First-principles data

According to r2SCAN, NaAsSe₂ in #160 has an electron effective mass of 0.17 m_e.
At the PBEsol level, Al₂CoTi in #123 shows an elastic constant C12 of 125.9 GPa, an elastic constant C13 of 95.48 GPa, an elastic constant C33 of 227.7 GPa, an elastic constant C44 of 123.1 GPa, a largest spin moment on one atom of 0.284 μB and a Poisson's ratio (Hill average) of 0.261.